Cu2AlPt in I-4m2 by EAM (force field) -> average volume per atom 13.1 Å3/atom